DFT results

Calculations on hexagonal Y3Ir2PtZn3 (P-62m) with r2SCAN meta-GGA yield an absorptive part of the interband relative permittivity at 0.5 eV of 56, an absorptive part of the interband relative permittivity at 0.75 eV of 59, an absorptive part of the interband relative permittivity at 1 eV of 37, an absorptive part of the interband relative permittivity at 1.25 eV of 39, an absorptive part of the interband relative permittivity at 1.5 eV of 37 and an absorptive part of the interband relative permittivity at 2 eV of 18.
Calculations on orthorhombic Sc6Rh2Zn (Immm) with r2SCAN meta-GGA yield an absorptive part of the interband relative permittivity at 3 eV of 11 and an absorptive part of the interband relative permittivity at 5 eV of 7.7.
Calculations on cubic Li4CeCu3F12 (Im-3) with r2SCAN+U yield an absorptive part of the interband relative permittivity at 3 eV of 0.00 and an absorptive part of the interband relative permittivity at 5 eV of 0.58.
With r2SCAN meta-GGA, we obtain for orthorhombic ScPdAl2 (Cmcm) an absorptive part of the interband relative permittivity at 3 eV of 11 and an absorptive part of the interband relative permittivity at 5 eV of 11.
Calculations on trigonal Nb4Sn2CN (P-3m1) with r2SCAN meta-GGA yield an absorptive part of the interband relative permittivity at 3 eV of 14 and an absorptive part of the interband relative permittivity at 5 eV of 12.
With r2SCAN meta-GGA, we obtain for tetragonal Ag2ZrIn (P4mm) an absorptive part of the interband relative permittivity at 0.5 eV of 47, an absorptive part of the interband relative permittivity at 0.75 eV of 33, an absorptive part of the interband relative permittivity at 1 eV of 23, an absorptive part of the interband relative permittivity at 1.25 eV of 19, an absorptive part of the interband relative permittivity at 1.5 eV of 19 and an absorptive part of the interband relative permittivity at 2 eV of 13.
Calculations on tetragonal Pd7SnSe2 (I4/mmm) with r2SCAN meta-GGA yield an absorptive part of the interband relative permittivity at 3 eV of 8.8 and an absorptive part of the interband relative permittivity at 5 eV of 5.4.
With r2SCAN meta-GGA, we obtain for tetragonal V2CrB2 (P4/mbm) an absorptive part of the interband relative permittivity at 3 eV of 23 and an absorptive part of the interband relative permittivity at 5 eV of 11.
With r2SCAN meta-GGA, we obtain for cubic TiTaV4 (F-43m) an absorptive part of the interband relative permittivity at 3 eV of 17 and an absorptive part of the interband relative permittivity at 5 eV of 11.
With r2SCAN meta-GGA, we obtain for orthorhombic Y2PtZn3 (Pmm2) an absorptive part of the interband relative permittivity at 0.5 eV of 109, an absorptive part of the interband relative permittivity at 0.75 eV of 69, an absorptive part of the interband relative permittivity at 1 eV of 40, an absorptive part of the interband relative permittivity at 1.25 eV of 26, an absorptive part of the interband relative permittivity at 1.5 eV of 19 and an absorptive part of the interband relative permittivity at 2 eV of 13.
With r2SCAN meta-GGA, we obtain for monoclinic Y5TiAs6 (C2/m) an absorptive part of the interband relative permittivity at 0.5 eV of 9.1, an absorptive part of the interband relative permittivity at 0.75 eV of 5.9, an absorptive part of the interband relative permittivity at 1 eV of 7.7, an absorptive part of the interband relative permittivity at 1.25 eV of 11, an absorptive part of the interband relative permittivity at 1.5 eV of 10 and an absorptive part of the interband relative permittivity at 2 eV of 12.
Calculations on LaPtGe (P-6m2) with r2SCAN meta-GGA yield an absorptive part of the interband relative permittivity at 0.5 eV of 21, an absorptive part of the interband relative permittivity at 0.75 eV of 22, an absorptive part of the interband relative permittivity at 1 eV of 38, an absorptive part of the interband relative permittivity at 1.25 eV of 33, an absorptive part of the interband relative permittivity at 1.5 eV of 19 and an absorptive part of the interband relative permittivity at 2 eV of 8.8.
Calculations on trigonal CaNi6B4 (P-3m1) with r2SCAN meta-GGA yield an absorptive part of the interband relative permittivity at 0.5 eV of 33, an absorptive part of the interband relative permittivity at 0.75 eV of 33, an absorptive part of the interband relative permittivity at 1 eV of 31, an absorptive part of the interband relative permittivity at 1.25 eV of 27, an absorptive part of the interband relative permittivity at 1.5 eV of 21 and an absorptive part of the interband relative permittivity at 2 eV of 13.
With r2SCAN meta-GGA, we obtain for hexagonal LaNi3Ga2 (P6/mmm) an absorptive part of the interband relative permittivity at 0.5 eV of 43, an absorptive part of the interband relative permittivity at 0.75 eV of 30, an absorptive part of the interband relative permittivity at 1 eV of 37, an absorptive part of the interband relative permittivity at 1.25 eV of 23, an absorptive part of the interband relative permittivity at 1.5 eV of 20 and an absorptive part of the interband relative permittivity at 2 eV of 12.
With r2SCAN meta-GGA, we obtain for YAuZn2Al (Imm2) an absorptive part of the interband relative permittivity at 0.5 eV of 47, an absorptive part of the interband relative permittivity at 0.75 eV of 35, an absorptive part of the interband relative permittivity at 1 eV of 34, an absorptive part of the interband relative permittivity at 1.25 eV of 23, an absorptive part of the interband relative permittivity at 1.5 eV of 16 and an absorptive part of the interband relative permittivity at 2 eV of 11.
With r2SCAN meta-GGA, we obtain for La2MgRh2 (Immm) an absorptive part of the interband relative permittivity at 3 eV of 19 and an absorptive part of the interband relative permittivity at 5 eV of 7.5.
With r2SCAN+rVV10, we obtain for hexagonal Ba2PdAuBi2 (P-6m2) an absorptive part of the interband relative permittivity at 0.5 eV of 0.87, an absorptive part of the interband relative permittivity at 0.75 eV of 12, an absorptive part of the interband relative permittivity at 1 eV of 16, an absorptive part of the interband relative permittivity at 1.25 eV of 9.1, an absorptive part of the interband relative permittivity at 1.5 eV of 10 and an absorptive part of the interband relative permittivity at 2 eV of 13.
With r2SCAN meta-GGA, we obtain for tetragonal LaPdZn6 (P4/mmm) an absorptive part of the interband relative permittivity at 0.5 eV of 100, an absorptive part of the interband relative permittivity at 0.75 eV of 73, an absorptive part of the interband relative permittivity at 1 eV of 47, an absorptive part of the interband relative permittivity at 1.25 eV of 40, an absorptive part of the interband relative permittivity at 1.5 eV of 32 and an absorptive part of the interband relative permittivity at 2 eV of 17.
Calculations on orthorhombic LaMgPtZn2 (Imm2) with r2SCAN meta-GGA yield an absorptive part of the interband relative permittivity at 3 eV of 9.1 and an absorptive part of the interband relative permittivity at 5 eV of 5.3.
Calculations on orthorhombic ZrCuAu2 (Pmmn) with r2SCAN meta-GGA yield an absorptive part of the interband relative permittivity at 3 eV of 11 and an absorptive part of the interband relative permittivity at 5 eV of 10.
Calculations on Sc2Mn3Si (P63/mmc) with r2SCAN meta-GGA yield an absorptive part of the interband relative permittivity at 0.5 eV of 48, an absorptive part of the interband relative permittivity at 0.75 eV of 36, an absorptive part of the interband relative permittivity at 1 eV of 33, an absorptive part of the interband relative permittivity at 1.25 eV of 29, an absorptive part of the interband relative permittivity at 1.5 eV of 26 and an absorptive part of the interband relative permittivity at 2 eV of 19.
Calculations on orthorhombic TiW4B6 (Cmmm) with r2SCAN meta-GGA yield an absorptive part of the interband relative permittivity at 0.5 eV of 78, an absorptive part of the interband relative permittivity at 0.75 eV of 70, an absorptive part of the interband relative permittivity at 1 eV of 60, an absorptive part of the interband relative permittivity at 1.25 eV of 39, an absorptive part of the interband relative permittivity at 1.5 eV of 33 and an absorptive part of the interband relative permittivity at 2 eV of 21.
Calculations on tetragonal Nb2AuAl (P4/mmm) with r2SCAN meta-GGA yield an absorptive part of the interband relative permittivity at 0.5 eV of 96, an absorptive part of the interband relative permittivity at 0.75 eV of 43, an absorptive part of the interband relative permittivity at 1 eV of 33, an absorptive part of the interband relative permittivity at 1.25 eV of 28, an absorptive part of the interband relative permittivity at 1.5 eV of 24 and an absorptive part of the interband relative permittivity at 2 eV of 18.
Calculations on Zr2AuSb3 (P-4m2) with r2SCAN meta-GGA yield an absorptive part of the interband relative permittivity at 0.5 eV of 29, an absorptive part of the interband relative permittivity at 0.75 eV of 33, an absorptive part of the interband relative permittivity at 1 eV of 27, an absorptive part of the interband relative permittivity at 1.25 eV of 18, an absorptive part of the interband relative permittivity at 1.5 eV of 21 and an absorptive part of the interband relative permittivity at 2 eV of 14.
Calculations on tetragonal Ca5Mg4In (P4/mmm) with r2SCAN meta-GGA yield an absorptive part of the interband relative permittivity at 3 eV of 5.6 and an absorptive part of the interband relative permittivity at 5 eV of 2.2.
Calculations on tetragonal PdCu12Au3 (P4/mmm) with r2SCAN meta-GGA yield an absorptive part of the interband relative permittivity at 0.5 eV of 181, an absorptive part of the interband relative permittivity at 0.75 eV of 62, an absorptive part of the interband relative permittivity at 1 eV of 26, an absorptive part of the interband relative permittivity at 1.25 eV of 12, an absorptive part of the interband relative permittivity at 1.5 eV of 8.8 and an absorptive part of the interband relative permittivity at 2 eV of 10.
With r2SCAN meta-GGA, we obtain for tetragonal YPd8Cu4 (I4/mmm) an absorptive part of the interband relative permittivity at 3 eV of 15 and an absorptive part of the interband relative permittivity at 5 eV of 5.5.
With r2SCAN meta-GGA, we obtain for orthorhombic La2Ni2Ge (Immm) an absorptive part of the interband relative permittivity at 0.5 eV of 44, an absorptive part of the interband relative permittivity at 0.75 eV of 38, an absorptive part of the interband relative permittivity at 1 eV of 31, an absorptive part of the interband relative permittivity at 1.25 eV of 31, an absorptive part of the interband relative permittivity at 1.5 eV of 27 and an absorptive part of the interband relative permittivity at 2 eV of 21.
With r2SCAN meta-GGA, we obtain for Ag4SeF2 (Fdd2) an absorptive part of the interband relative permittivity at 0.5 eV of 3.1, an absorptive part of the interband relative permittivity at 0.75 eV of 3.0, an absorptive part of the interband relative permittivity at 1 eV of 3.3, an absorptive part of the interband relative permittivity at 1.25 eV of 3.5, an absorptive part of the interband relative permittivity at 1.5 eV of 3.8 and an absorptive part of the interband relative permittivity at 2 eV of 5.5.
With r2SCAN meta-GGA, we obtain for tetragonal La2TiIr3P4 (P-4m2) an absorptive part of the interband relative permittivity at 0.5 eV of 42, an absorptive part of the interband relative permittivity at 0.75 eV of 43, an absorptive part of the interband relative permittivity at 1 eV of 28, an absorptive part of the interband relative permittivity at 1.25 eV of 17, an absorptive part of the interband relative permittivity at 1.5 eV of 17 and an absorptive part of the interband relative permittivity at 2 eV of 13.
With r2SCAN meta-GGA, we obtain for tetragonal TaPdPt6 (P4/mmm) an absorptive part of the interband relative permittivity at 3 eV of 19 and an absorptive part of the interband relative permittivity at 5 eV of 7.4.
Calculations on CaNiZnSi2 (I-4m2) with r2SCAN meta-GGA yield an absorptive part of the interband relative permittivity at 0.5 eV of 29, an absorptive part of the interband relative permittivity at 0.75 eV of 32, an absorptive part of the interband relative permittivity at 1 eV of 22, an absorptive part of the interband relative permittivity at 1.25 eV of 12, an absorptive part of the interband relative permittivity at 1.5 eV of 9.1 and an absorptive part of the interband relative permittivity at 2 eV of 9.3.